Calculated properties

amorphous SiO2 with 4.1 OH per nm², reaction O-[C3H9Si]* + Ni(dmap)2 → O-Ni(dmap)* + [C3H9Si]dmap (Ni(dmap)2 = bis(1-dimethylamino-2-propoxo)nickel) at a full inhibitor layer of (dimethylamino)trimethylsilane (bound by SiMe3(NMe2) + H* → SiC3H9* + C2H7N; 2.8 per nm²), 1.45 nm² cell, gas at 10 Pa
functional: transition-state theory on ωB97M-V//r2SCAN+rVV10
remark: not checked against measurements; a higher saddle may lie on the way; crowded by its periodic images; one patch of a glass that a learned potential made; the slab has a lower form; with estimated vibrations
Arrhenius activation energy of the reaction from the adsorbed state (250 °C): 2.22 eV
log10 of the rate constant of the reaction from the adsorbed state in s⁻¹ (250 °C): -11.6

Cl-covered Cu(100) (θ = 0.5 ML, fourfold hollow, c(2×2)), reaction HfCl4 → HfCl4 (which only trades Cl with the surface, and is left with no bond to it), 1.01 nm² periodic slab, gas held at 10 Pa
functional: transition-state theory on rev-vdW-DF2//r2SCAN+rVV10
remark: this method missed its lab check on sticking probabilities
Arrhenius activation energy of the reaction from the adsorbed state (250 °C): 1.10 eV
log10 of the rate constant of the reaction from the adsorbed state in s⁻¹ (250 °C): 0.8
log10 of the forward rate per site in s⁻¹, ignoring the reverse reaction (250 °C): -8.7

clean Ru(0001), reaction RuO4 → RuO3* + O* at a full inhibitor layer of 1-octanethiol (bound by OctSH → C8H17S* + ½ H2; 5.7 per nm²), 1.57 nm² periodic slab, gas held at 10 Pa
functional: transition-state theory on optB88-vdW//r2SCAN+rVV10
remark: not checked against measurements; from a constrained structure, not a true saddle; the adsorbed precursor is ionized, so this holds only at about one per cell; the inhibitors move aside, over an unknown barrier; the rate leaves out the wait in a deeper state, so may be far too fast; the top may be a constrained point on the way into the layer; with estimated vibrations
Arrhenius activation energy of the reaction from the adsorbed state (250 °C): 0.95 eV
log10 of the rate constant of the reaction from the adsorbed state in s⁻¹ (250 °C): 2.9

clean W(110), reaction HfCl4 → HfCl3* + Cl* at a full inhibitor layer of 1-octanethiol (bound by OctSH → C8H17S* + ½ H2; 6.1 per nm²), less one molecule per cell,, 1.48 nm² periodic slab, gas held at 10 Pa
functional: transition-state theory on r2SCAN+rVV10
remark: not checked against measurements; from a constrained structure, not a true saddle; the inhibitors move aside, over an unknown barrier; the top may be a constrained point on the way into the layer; with estimated vibrations
Arrhenius activation energy of the reaction from the adsorbed state (250 °C): 1.18 eV
log10 of the prefactor of the reaction from the adsorbed state in s⁻¹ (250 °C): 12.1
log10 of the rate constant of the reaction from the adsorbed state in s⁻¹ (250 °C): 0.7
log10 of the reverse rate constant in s⁻¹ (250 °C): 0.5
log10 of the forward rate per site in s⁻¹, ignoring the reverse reaction (250 °C): -9.5

amorphous HfO2 with 6.7 F per nm², reaction F* + Hf(MeCp)2Me(OMe) → OMe* + Hf(MeCp)2MeF (Hf(MeCp)2Me(OMe) = methoxo(methyl)bis(methylcyclopentadienyl)hafnium), 1.19 nm² cell, gas at 10 Pa
functional: transition-state theory on rev-vdW-DF2//r2SCAN+rVV10
remark: this method missed its lab check on sticking probabilities; one patch of a glass that a learned potential made; the saddle may be that of another motion; the slab has a lower form
Arrhenius activation energy of the reaction from the adsorbed state (250 °C): 0.78 eV
log10 of the rate constant of the reaction from the adsorbed state in s⁻¹ (250 °C): 4.8
log10 of the reverse rate constant in s⁻¹ (250 °C): 8.4
log10 of the reaction probability per collision (250 °C): -1.8

clean (100) surface of TiN, reaction LaCp3 → C15H14La* + H* (by C-H scission, on the surface's metal atoms; LaCp3 = tris(cyclopentadienyl)lanthanum) at a full inhibitor layer of aniline (bound by aniline → C6H6N* + ½ H2; 4.5 per nm²), 1.78 nm² periodic slab, gas held at 10 Pa
functional: transition-state theory on r2SCAN+rVV10
remark: not checked against measurements; its electronic state is in doubt; other bonds change too; with estimated vibrations
Arrhenius activation energy of the reaction from the adsorbed state (250 °C): 2.75 eV
log10 of the prefactor of the reaction from the adsorbed state in s⁻¹ (250 °C): 12.7
log10 of the rate constant of the reaction from the adsorbed state in s⁻¹ (250 °C): -13.9

(0001) surface of cobalt with all fcc hollow sites occupied by hydrogen atoms, reaction MoCl5 → MoCl4* + Cl*, 0.84 nm² periodic slab, gas held at 10 Pa
functional: transition-state theory on optB88-vdW//r2SCAN+rVV10
remark: r2SCAN+rVV10 missed its lab check on sticking probabilities; a structure isn't fully relaxed; another reaction may be faster; the adsorbed molecule has a nearly broken bond; the saddle may be that of another motion
Arrhenius activation energy of the reaction from the adsorbed state (250 °C): 0.50 eV
log10 of the rate constant of the reaction from the adsorbed state in s⁻¹ (250 °C): 8.6
log10 of the forward rate per site in s⁻¹, ignoring the reverse reaction (250 °C): -0.7

amorphous Si<sub>3</sub>N<sub>4</sub>, surface groups: 4.3 NH<sub>2</sub>/nm² + 4.3 NH/nm², reaction [C8H18O3P]* + Ru(tmm)(CO)3 → [C8H18O3P]Ru(tmm)(CO)2* + CO (Ru(tmm)(CO)3 = tricarbonyl(trimethylenemethane)ruthenium) at a full inhibitor layer of octylphosphonic acid (bound by OctPO3H2 + NH2* → PC8H18O3* + NH3; 4.3 per nm²), less one molecule per cell,, 1.16 nm² periodic slab, gas held at 10 Pa
functional: transition-state theory on optB88-vdW//r2SCAN+rVV10
remark: not checked against measurements; a lower path may exist; a structure isn't fully relaxed; energies may be too low, as the slab itself rearranged; from a constrained structure, not a true saddle; its edge-sharing tetrahedra may be unusually reactive; one patch of a glass that a learned potential made; the reference layer relaxed to a lower form; the slab has a lower form; with estimated vibrations
Arrhenius activation energy of the reaction from the adsorbed state (250 °C): 5.23 eV
log10 of the rate constant of the reaction from the adsorbed state in s⁻¹ (250 °C): -36.9
log10 of the reaction probability per collision (250 °C): -46.5

amorphous Al<sub>2</sub>O<sub>3</sub> (7.2 OH nm⁻²) after the ligand exchange O-H* + RuCp2 → O-Ru(C<sub>5</sub>H<sub>5</sub>)* + CpH, reaction Ru(C5H5)* + H2 → RuH(C5H5)* + H* (with that H on an atom that held the fragment), 1.11 nm² periodic slab, gas held at 10 Pa
functional: transition-state theory on HSE06-D3(BJ)//r2SCAN+rVV10
remark: not checked against measurements; a bond of the adsorbed molecule is much longer than in the gas; one patch of a glass that a learned potential made; the slab has a lower form
Arrhenius activation energy of the reaction from the adsorbed state (250 °C): 0.94 eV
log10 of the rate constant of the reaction from the adsorbed state in s⁻¹ (250 °C): 4.1
log10 of the forward rate per site in s⁻¹, ignoring the reverse reaction (250 °C): -5.5

Si(100)-(2×1), with one H on each dimer atom, carrying the product of Si-H* + Ru(tmm)(CO)3 → Si-Ru(CO)3(tmm·H)*, reaction Ru(CO)3(tmm·H)* + H2 → RuH(CO)3* + tmm·H2, 1.18 nm² periodic slab, gas held at 10 Pa
functional: transition-state theory on r2SCAN+rVV10
remark: not checked against measurements; the precursor's own reaction is doubtful
Arrhenius activation energy of the reaction from the adsorbed state (250 °C): 1.18 eV
log10 of the prefactor of the reaction from the adsorbed state in s⁻¹ (250 °C): 10.2
log10 of the rate constant of the reaction from the adsorbed state in s⁻¹ (250 °C): -1.1
log10 of the reverse rate constant in s⁻¹ (250 °C): -1.1
Arrhenius activation energy of desorption of the gaseous product (250 °C): 1.08 eV
log10 of the prefactor of desorption of the gaseous product in s⁻¹ (250 °C): 17.8

a-Ta<sub>2</sub>O<sub>5</sub> slab with 4.7 surface OH per nm², reaction O-H* + MoCl5 → O-MoCl4* + HCl at a full inhibitor layer of trimethoxy(propyl)silane (bound by Si(nPr)(OMe)3 + H* → SiC5H13O2* + CH4O; 1.6 per nm²), 1.27 nm² periodic slab, gas held at 10 Pa
functional: transition-state theory on HSE06-D3(BJ)//r2SCAN+rVV10
remark: not checked against measurements; one patch of a glass that a learned potential made; the slab has a lower form; with estimated vibrations
Arrhenius activation energy of the reaction from the adsorbed state (400 °C): 1.31 eV
log10 of the rate constant of the reaction from the adsorbed state in s⁻¹ (400 °C): 3.4
log10 of the reaction probability per collision (400 °C): -4.7

pristine C54-TiSi<sub>2</sub>(001), reaction Hf(MeCp)2Me2 → C14H19Hf* + H* (by C-H scission; Hf(MeCp)2Me2 = dimethylbis(methylcyclopentadienyl)hafnium), 1.57 nm² periodic slab, gas held at 10 Pa
functional: transition-state theory on optB88-vdW//r2SCAN+rVV10
remark: r2SCAN+rVV10 missed its lab check on sticking probabilities; includes a rearrangement of the surface; the slab has a lower form
Arrhenius activation energy of the reaction from the adsorbed state (250 °C): 0.79 eV
log10 of the rate constant of the reaction from the adsorbed state in s⁻¹ (250 °C): 4.1

amorphous MoO3 with 4.1 OH per nm² (a model of molybdenum's native oxide), reaction [C4H9O3P]H* + MoCl5 → [C4H9O3P]MoCl4* + HCl at a full inhibitor layer of butylphosphonic acid (bound by BuPO3H2 + OH* → PC4H10O3* + H2O; 3.4 per nm²), 1.46 nm² cell, gas at 10 Pa
functional: transition-state theory on rev-vdW-DF2//r2SCAN+rVV10
remark: not checked against measurements; from a constrained structure, not a true saddle; one patch of a glass that a learned potential made; the products lie above the transition state; with estimated vibrations
Arrhenius activation energy of the reaction from the adsorbed state (400 °C): 0.65 eV
log10 of the rate constant of the reaction from the adsorbed state in s⁻¹ (400 °C): 8.3
log10 of the reaction probability per collision (400 °C): -4.2